Computed values

Within DFT-r2SCAN, La2LuTaO7 (Cmmm) is found to have a computed electronic band gap of 3.49 eV. Sc5GaN6 (P-6m2, #187) (uniaxial [0001] strain of +3%, laterally clamped) was studied in DFT-HSE06, where its computed electronic band gap equals 2.10 eV.